Computed values

* CaMg2ZnF8 (Cmmm): DFT-r2SCAN vibrational free energy (50 K) 53 meV/atom, vibrational free energy (100 K) 51 meV/atom, vibrational free energy (200 K) 40 meV/atom, vibrational free energy (298 K) 21 meV/atom, vibrational free energy (600 K) -76 meV/atom, vibrational free energy (1000 K) -263 meV/atom
* Sr2InAlO5 (Cmc2_1): DFT-r2SCAN vibrational free energy (50 K) 60 meV/atom, vibrational free energy (100 K) 59 meV/atom, vibrational free energy (200 K) 48 meV/atom, vibrational free energy (298 K) 30 meV/atom, vibrational free energy (600 K) -63 meV/atom, vibrational free energy (1000 K) -242 meV/atom
* Ba3Ca3As4P2 (P-62m): r2SCAN+rVV10 vibrational free energy (50 K) 25 meV/atom, vibrational free energy (100 K) 20 meV/atom, vibrational free energy (200 K) -3 meV/atom, vibrational free energy (298 K) -37 meV/atom, vibrational free energy (600 K) -186 meV/atom, vibrational free energy (1000 K) -443 meV/atom
* Cd4BeS5 (I-4): DFT-r2SCAN vibrational free energy (50 K) 39 meV/atom, vibrational free energy (100 K) 34 meV/atom, vibrational free energy (200 K) 16 meV/atom, vibrational free energy (298 K) -13 meV/atom, vibrational free energy (600 K) -141 meV/atom, vibrational free energy (1000 K) -370 meV/atom
* Nb2Ru3Sn2 (R3m): DFT-r2SCAN vibrational free energy (50 K) 32 meV/atom, vibrational free energy (100 K) 30 meV/atom, vibrational free energy (200 K) 13 meV/atom, vibrational free energy (298 K) -14 meV/atom, vibrational free energy (600 K) -141 meV/atom, vibrational free energy (1000 K) -368 meV/atom
* Li2VO(SO4)2 (I4cm): r2SCAN+U vibrational free energy (50 K) 94 meV/atom, vibrational free energy (100 K) 92 meV/atom, vibrational free energy (200 K) 84 meV/atom, vibrational free energy (298 K) 69 meV/atom, vibrational free energy (600 K) -6 meV/atom, vibrational free energy (1000 K) -156 meV/atom
* Ca2CdAs2 (Cmc2_1): r2SCAN+rVV10 vibrational free energy (50 K) 26 meV/atom, vibrational free energy (100 K) 22 meV/atom, vibrational free energy (200 K) 0.0 meV/atom, vibrational free energy (298 K) -33 meV/atom, vibrational free energy (600 K) -178 meV/atom, vibrational free energy (1000 K) -429 meV/atom
* Ni3TeO8 (P2): r2SCAN+U vibrational free energy (50 K) 73 meV/atom, vibrational free energy (100 K) 72 meV/atom, vibrational free energy (200 K) 66 meV/atom, vibrational free energy (298 K) 53 meV/atom, vibrational free energy (600 K) -21 meV/atom, vibrational free energy (1000 K) -175 meV/atom
* AgCuGa2Se4 (I-4): DFT-r2SCAN vibrational free energy (50 K) 26 meV/atom, vibrational free energy (100 K) 20 meV/atom, vibrational free energy (200 K) -3 meV/atom, vibrational free energy (298 K) -38 meV/atom, vibrational free energy (600 K) -188 meV/atom, vibrational free energy (1000 K) -446 meV/atom
* Sr2FeO3Cl (P4/nmm): r2SCAN+U vibrational free energy (50 K) 48 meV/atom, vibrational free energy (100 K) 46 meV/atom, vibrational free energy (200 K) 33 meV/atom, vibrational free energy (298 K) 10 meV/atom, vibrational free energy (600 K) -98 meV/atom, vibrational free energy (1000 K) -298 meV/atom
* HfBe5 (P6/mmm): DFT-r2SCAN vibrational free energy (50 K) 84 meV/atom, vibrational free energy (100 K) 83 meV/atom, vibrational free energy (200 K) 78 meV/atom, vibrational free energy (298 K) 66 meV/atom, vibrational free energy (600 K) 0.0 meV/atom, vibrational free energy (1000 K) -141 meV/atom
* Cu3GeO2(PO4)2 (P2_1/m): DFT-r2SCAN vibrational free energy (50 K) 84 meV/atom, vibrational free energy (100 K) 83 meV/atom, vibrational free energy (200 K) 74 meV/atom, vibrational free energy (298 K) 59 meV/atom, vibrational free energy (600 K) -20 meV/atom, vibrational free energy (1000 K) -178 meV/atom
* BaFe2OS2 (Pmmn): DFT-r2SCAN vibrational free energy (50 K) 40 meV/atom, vibrational free energy (100 K) 37 meV/atom, vibrational free energy (200 K) 20 meV/atom, vibrational free energy (298 K) -7 meV/atom, vibrational free energy (600 K) -129 meV/atom, vibrational free energy (1000 K) -350 meV/atom
* Bi2SbSe3 (P-3m1): r2SCAN+rVV10 vibrational free energy (50 K) 17 meV/atom, vibrational free energy (100 K) 9 meV/atom, vibrational free energy (200 K) -21 meV/atom, vibrational free energy (298 K) -63 meV/atom, vibrational free energy (600 K) -237 meV/atom, vibrational free energy (1000 K) -527 meV/atom
* Ca2SnVO6 (P21/c): r2SCAN+U vibrational free energy (50 K) 64 meV/atom, vibrational free energy (100 K) 63 meV/atom, vibrational free energy (200 K) 55 meV/atom, vibrational free energy (298 K) 40 meV/atom, vibrational free energy (600 K) -45 meV/atom, vibrational free energy (1000 K) -212 meV/atom
* TiSn9O20 (C2/m): DFT-r2SCAN vibrational free energy (50 K) 71 meV/atom, vibrational free energy (100 K) 70 meV/atom, vibrational free energy (200 K) 63 meV/atom, vibrational free energy (298 K) 48 meV/atom, vibrational free energy (600 K) -31 meV/atom, vibrational free energy (1000 K) -191 meV/atom
* C3BiH9 (P-1): r2SCAN+rVV10 vibrational free energy (50 K) 224 meV/atom, vibrational free energy (100 K) 222 meV/atom, vibrational free energy (200 K) 212 meV/atom, vibrational free energy (298 K) 199 meV/atom, vibrational free energy (600 K) 136 meV/atom, vibrational free energy (1000 K) 17 meV/atom
* SrPdIrO6 (P-31c): DFT-r2SCAN vibrational free energy (50 K) 68 meV/atom, vibrational free energy (100 K) 66 meV/atom, vibrational free energy (200 K) 56 meV/atom, vibrational free energy (298 K) 39 meV/atom, vibrational free energy (600 K) -49 meV/atom, vibrational free energy (1000 K) -220 meV/atom
* titanium niobium phosphate (R3c): DFT-r2SCAN vibrational free energy (50 K) 94 meV/atom, vibrational free energy (100 K) 93 meV/atom, vibrational free energy (200 K) 85 meV/atom, vibrational free energy (298 K) 72 meV/atom, vibrational free energy (600 K) 0.0 meV/atom, vibrational free energy (1000 K) -146 meV/atom
* Gd11Y5O24 (C2): DFT-r2SCAN vibrational free energy (50 K) 55 meV/atom, vibrational free energy (100 K) 53 meV/atom, vibrational free energy (200 K) 43 meV/atom, vibrational free energy (298 K) 24 meV/atom, vibrational free energy (600 K) -72 meV/atom, vibrational free energy (1000 K) -257 meV/atom
* scandium orthoaluminate (R-3): DFT-r2SCAN vibrational free energy (50 K) 79 meV/atom, vibrational free energy (100 K) 78 meV/atom, vibrational free energy (200 K) 74 meV/atom, vibrational free energy (298 K) 63 meV/atom, vibrational free energy (600 K) -4 meV/atom, vibrational free energy (1000 K) -147 meV/atom
* Mg2Cd2TeSe3 (C2): r2SCAN+rVV10 vibrational free energy (50 K) 27 meV/atom, vibrational free energy (100 K) 21 meV/atom, vibrational free energy (200 K) -3 meV/atom, vibrational free energy (298 K) -39 meV/atom, vibrational free energy (600 K) -190 meV/atom, vibrational free energy (1000 K) -449 meV/atom
* DyBi2O4Cl (P4/mmm): DFT-r2SCAN vibrational free energy (50 K) 48 meV/atom, vibrational free energy (100 K) 45 meV/atom, vibrational free energy (200 K) 30 meV/atom, vibrational free energy (298 K) 6 meV/atom, vibrational free energy (600 K) -107 meV/atom, vibrational free energy (1000 K) -315 meV/atom
* tribarium tungstate (P-1): DFT-r2SCAN vibrational free energy (50 K) 50 meV/atom, vibrational free energy (100 K) 46 meV/atom, vibrational free energy (200 K) 30 meV/atom, vibrational free energy (298 K) 5 meV/atom, vibrational free energy (600 K) -111 meV/atom, vibrational free energy (1000 K) -321 meV/atom